* Si2TeSe3 (Cm), electrons: HSE06+SOC highest power factor over relaxation time (with a coefficient of at least 100 microvolt per K, 300 K) 3.5 ×10¹⁰ W/(m K² s), highest power factor over relaxation time (with a coefficient of at least 100 microvolt per K, 600 K) 10 ×10¹⁰ W/(m K² s), highest power factor over relaxation time (with a coefficient of at least 100 microvolt per K, 900 K) 24 ×10¹⁰ W/(m K² s)
* AlI3O9 (P6_3), 300 K: r2SCAN meta-GGA frequency below which heat is carried (50%) 39 cm-1, frequency below which heat is carried (90%) 102 cm-1